{"formula": "α-cristobalite SiO2(101) surface with 4.9 single silanol groups per nm²", "case": "F atom (in F4H3N2W; bonded to W; accepting an H bond from O; one of 3 alike) of the adsorbed product of the step O-WF5* + N2H4 → O-WF4(NHNH2)* + HF (earlier: WF6 binds at O-H and loses F as HF), coverage 0.61 × 10¹⁴ cm⁻²", "xc": "r2SCAN on r2SCAN+rVV10 geometries", "remark": "the product may have lower forms", "ground-state Bader charge of F [e]": -0.67, "F Bader charge (core-hole state, incl. hole charge) [e]": 0.02, "change in adsorbate Bader electron population from the ground state to the core-hole state (overestimates electron transfer)": 0.15, "range (max − min) of F 1s shifts over like atoms in the initial-state approximation [eV]": 0.23}
{"formula": "O/GaAs(110) with 4.4 O atoms nm⁻² adsorbed on the originally clean surface", "case": "A = 1.35 nm² per surface cell", "xc": "RPBE//r2SCAN+rVV10", "remark": "a rebuilt layer, which a real surface needn't reach; r2SCAN+rVV10 missed its lab check on level shifts", "vacuum potential energy step change from the unmodified surface, relative to the deep-slab potential [eV]": 0.06}
{"formula": "reaction WF5(NiPr2)(g) → WF5(g) + NiPr2(g)", "xc": "B2GP-PLYP-D3(BJ)//ωB97X-D3(BJ)", "remark": "not checked against measurements", "bond dissociation energy at 0 K [eV]": 3.33}
{"formula": "a-InZnO (In:Zn = 1:2)", "case": "O atom (bonded to 2 In and 2 Zn; 3.35 Å from the defect) at interstitial H (charge +1; as a hydroxyl; nearest metals Zn at 2.3 Å, Zn at 2.4 Å, Zn at 2.6 Å, Zn at 2.6 Å and Zn at 2.6 Å)", "xc": "HSE06 on r2SCAN geometries", "remark": "such values missed their lab check; a learned potential made the glass", "¹⁷O C_Q [MHz]": 2.56}
{"formula": "hydroxylated HfO2(-111) of the monoclinic phase, with 2.3 terminal and 2.3 bridging OH groups per nm²", "case": "reaction O-H* + SiH2Me2 → O-SiHMe2* + H2 (first ligand exchange), lateral cell size 1.31 nm²", "xc": "transition-state theory on rev-vdW-DF2//r2SCAN+rVV10", "remark": "r2SCAN+rVV10 missed its lab check on barriers; a higher saddle may lie on the way; other bonds change too", "log10 k for the surface reaction of the adsorbed reactant (k in s⁻¹, 300 °C)": 6.4, "log10 k for the surface reaction of the adsorbed reactant (k in s⁻¹, 400 °C)": 7.3}
{"formula": "(Hf_Mg)_1(V_Mg)_1 in rock-salt MgO, 16-f.u. cell", "case": "most stable ordering identified (I4/mmm), optimized at zero stress", "xc": "r2SCAN+rVV10", "remark": "not checked against measurements", "effective coordination number of Hf": 6, "max. Hf displacement from ideal site [angstrom]": 0.00, "max. O displacement from ideal site [angstrom]": 0.13}
{"formula": "the reaction SiHCl3* → SiHCl2* + Cl* on Co/Si-terminated CoSi(100) precovered with 1.9 (Cp) per nm²", "case": "1.56 nm² cell", "xc": "harmonic transition-state theory on r2SCAN+rVV10//rev-vdW-DF2", "remark": "the same calculation in rev-vdW-DF2 missed its lab check on clean surfaces' barriers; any barrier to entering the layer is left out; DFT didn't follow the whole path; the slab's lower magnetic state isn't used", "log10 of the unblocked reaction probability per gas-surface encounter at 300 °C (no blocking by the layer)": -0.3}
{"formula": "amorphous Ga-Zn oxide (Ga:Zn = 5:1)", "case": "O atom (bonded to 2 Ga and 2 Zn; to 1 Ga and 2 Zn without the defect; 3.28 Å from the defect) at interstitial H (charge +1; as a hydroxyl; nearest metals Ga at 2.4 Å, Ga at 2.4 Å, Ga at 2.6 Å, Zn at 2.7 Å and Zn at 3.1 Å)", "xc": "r2SCAN", "remark": "not checked against measurements; a learned potential made the glass; without the cell's charged background, about 0.2 eV higher per unit of positive charge; with the core hole its sign may differ", "initial-state chemical shift of the O 1s binding energy from its mean in the defect-free film [eV]": -0.55, "initial-state O 1s core-level shift (CLS) from the same atom's binding energy in the pristine structure [eV]": 0.44}
{"formula": "gaseous Hf(OMe)4(py)", "case": "name: tetramethoxo(pyridine)hafnium", "xc": "ωB97M-V//ωB97X-D3(BJ)", "C 2p character of the excess-electron orbital in the relaxed anion [%]": 71, "N 2p character of the excess-electron orbital in the relaxed anion [%]": 22, "rms radius of the anion orbital holding the extra electron after geometry relaxation [angstrom]": 2.1}
{"formula": "the gas-phase oxidative addition NbCp(CO)3 + SiH2Cl2 → Nb(SiH2Cl)CpCl(CO)3", "xc": "PBE0-D3(BJ)//ωB97X-D3(BJ)", "remark": "the same calculation in ωB97M-V missed its lab check on activation energies; part of the path wasn't followed, so the barrier may be higher", "enthalpy of the singlet transition state relative to the separated reactants at 298 K [kJ/mol]": -30.7}
{"formula": "zinc-blende silicon carbide", "case": "native Si interstitial, 3C polytype, charge +3, spin 1/2, about C3v symmetry, nucleus: C with 4 Si at 1.87 to 1.89 Å, 5.65 Å from the atom with the most spin, mean of 4 alike", "xc": "PBEsol on HSE06 geometries", "remark": "the cell is far too small for this state", "¹³C isotropic hyperfine parameter a_iso [MHz]": 17.7, "dipolar ¹³C hyperfine coupling constant T (A∥ = a_iso + 2T) [MHz]": 0.03, "integrated spin magnetization in the atom's Voronoi volume [electrons]": 0.003}
{"formula": "4-atom Al nanocluster on a single-layer 1T-SnS2 nanosheet", "case": "lowest-energy structure found, unreacted with the surface", "xc": "HSE06+D3(BJ)//r2SCAN+rVV10", "remark": "the same calculation in r2SCAN+rVV10 missed its lab check; rests on an intact structure that is metastable against reacting with the surface; the flat form isn't level", "per-atom atomization energy of the supported cluster, to free atoms and the bare surface [eV]": 3.08, "E_2 + E_2 − EN (adsorbed clusters, N the total number of atoms) [eV]": 2.27}
{"formula": "surface reaction HCOOH_ads → HCOO_ads + H_ads on Ru(0001) with 4.9 × 10¹⁴ cm⁻² of preadsorbed C2H5", "case": "lateral cell area: 1.02 nm²", "xc": "optB88-vdW//rev-vdW-DF2", "remark": "the same calculation in rev-vdW-DF2 missed its lab check on clean surfaces' barriers; the layer has a lower arrangement that the search missed; the search may have missed a lower arrangement of the layer; any barrier to entering the layer is left out", "apparent activation energy relative to the gas-phase reactant [eV]": -0.46}
{"formula": "RuAl", "sg": "Pm-3m", "case": "Ir on Ru's site", "xc": "r2SCAN", "QTAIM atomic charge q(Ir) [e]": -2.68, "Ir magnetic moment [Bohr magnetons]": 0, "minimum Ir-Al distance [angstrom]": 2.59, "minimum Ir-Ru distance [angstrom]": 2.98}
{"formula": "luzonite Ga3AlAs4", "case": "Si interstitial defect, ordered alloy", "xc": "HSE06", "remark": "a lower state may be missing; this method missed its lab check", "transition level (2+/0) above Ev [eV]": 0.92, "transition level (2+/0) below Ec [eV]": 0.75}
{"formula": "fourth transition state in the aqueous cleavage of the Si-N bond of Si(NH2)(OH)2-NHSiH3 (a cluster model of silicon nitride) by HF2⁻ with NH4⁺", "case": "3 further explicit waters, etchant at 1 mol/L, its parts already together, associative path; at this point: Si-N breaks", "xc": "B3LYP-D4/C-PCM", "Si–N_LG distance (LG: leaving group) [angstrom]": 2.448, "absolute value of the imaginary frequency [cm-1]": 148}